First-principles data

When the point defect K_Ge in GeSi3 [No. 115] (ordered alloy) is calculated with DD-RSH-CAM (remark: a charge may not be stable; this method missed its lab check), the ε(+/0) − Ev is 0.45 eV, the Ec − ε(+/0) is 0.44 eV, the ε(0/-) − Ev is 0.51 eV and the Ec − ε(0/-) is 0.38 eV.
We ran HSE06 on O at an interstitial site in amorphous In-Ga-Zn oxide (In:Ga:Zn = 1:3:2 at. ratio) (site geometry at q = 0: peroxide, O(1)–Ga 1.96 Å, O(1)–Zn 2.13 Å, O(2)–Ga 1.94, 2.19 Å) (remark: a learned potential made the glass; not checked against measurements, and a related check on crystals missed; one site in one model) and found that its ε(0/2-) − Ev is 1.66 eV.
We ran DD-RSH-CAM on interstitial F in In4AsP3 [P-43m] (an ordered alloy) (remark: a lower state may be missing; this method missed its lab check) and found that its ε(+/-) − Ev is 0.22 eV and its Ec − ε(+/-) is 0.95 eV.
We ran r²SCAN+rVV10 with HSE06 band edges + a polaron self-interaction correction on the point defect Ga_B in hexagonal boron nitride (remark: may be too deep; the host's gap may be too narrow) and found that its ε(+/0) − Ev is 0.58 eV and its Ec − ε(+/0) is 4.93 eV.